Simulation summary

gallium-doped germanium grown at 720 °C with a dopant concentration of 10^19.6 cm⁻³ by VASP (PBEsol with hybrid band edges) (remark: in holes, at the solubility limit) => log10 doping limit (cm⁻³) 20.51
(P, O)-codoped MoS₂ (10^18.5 and 10^16.6 cm⁻³, respectively) grown at 1100 °C with anion share 0.65 under a hydrogen partial pressure of 10^−4 bar and post-annealed at 600 °C by our DFT code (r2SCAN) (remark: hydrogen from H2 or its compound with the anion, whichever gives it the lower chemical potential; in holes, at the solubility limit) => log10 doping limit (cm⁻³) 18.55
GaSb doped to 10^19.35 cm⁻³ with zinc, grown at 425 °C in 10^−1 bar of hydrogen with the anion chemical potential a fraction 0.75 of the way from the anion-poor to the anion-rich limit, and subsequently annealed at 425 °C by VASP (PBEsol with hybrid band edges) (remark: in holes, at the solubility limit) => log10 doping limit (cm⁻³) 20.13
GaAs–AlAs alloy (40% AlAs) doped with Mg to 10^19 cm⁻³ and grown at 650 °C at anion share 0.3 by VASP (PBEsol with hybrid band edges) (remark: in holes, at the solubility limit) => log10 doping limit (cm⁻³) 17.52